Calculated properties

Within PET-OMat-S (machine-learned potential), In4AlAs2NSb2 (Cm) is found to have an enthalpy of formation of -0.05 eV per atom. Within vdW-DF2, RbLuRuH6 (F-43m) is found to have an enthalpy of formation of -0.36 eV per atom. Within GGA-PBEsol, 2H-CuAlO2 (P63/mmc) (-2.4% biaxial strain in the (11-20) plane) is found to have a computed E_g of 2.23 eV. NbW2S4Te2 (Cm) was studied in LDA, where its enthalpy of formation equals -0.77 eV per atom. Within SevenNet-0 (machine-learned potential), Sc3RuGa3Ge2 (P-62m) is found to have an enthalpy of formation of -0.72 eV per atom. Sc6Bi3SbTe2 (C2) was studied in GGA-PBEsol (remark: doubtful: it relaxed to a cell whose proportions differ from the given one's by over 8%), where its enthalpy of formation equals -0.94 eV per atom. Within LDA, LaYCu2O4 (P-3m1) is found to have a cell volume per atom of 16.0 A^3/atom. FePt2Ni (P4/mmm) (-1.5% uniaxial deformation along [001]) was studied in HSEsol, where its electronic density of states near the Fermi level (within about 0.2 eV) equals 0.289 states/eV per atom, its electron spin polarization in an energy window around E_F equals -45.25 %, its largest local magnetic moment (spin contribution) equals 3.729 Bohr magnetons, its E_strain equals 2.035 meV per atom and its tension-positive uniaxial stress equals -2.998 GPa.